amorphous ZrO2, interstitial Cl, mean over sites, Fermi level at the valence band's top, against Cl2 molecules
functional: DFT (r2SCAN)
remark: the same calculation in HSE06 failed its lab check; a learned potential made the glass
formation energy for q = +1: 0.26 eV
formation energy for q = 0: 1.47 eV
formation energy for q = -1: 2.11 eV

amorphous indium-gallium-zinc-oxygen (14.3 at.% In, 14.3 at.% Ga, 14.3 at.% Zn and 57.1 at.% O), F at an interstitial site, site-averaged, E$_{F}$ at the VBM, chemical potential referenced to molecular F$_{2}$
functional: hybrid DFT (HSE06)
remark: this method failed its lab check; a learned potential made the glass; the carrier often lies away from the defect
formation energy for q = 0: -0.79 eV